DFT results

Crystal  Symmetry  System  Functional  Remark  Result
Heusler MnCo2Si  Fm-3m  Nb replacing Si, 1 of 8 replaced  DFT-LDA  doubtful: it includes the strain energy of another functional's geometry  substitution energy 2.5 eV
Ti3Ru2Cu  P4/mmm  (101) surface plane, 8.7 Å thin film  r2SCAN+SOC  -  surface energy 2.7 J/m²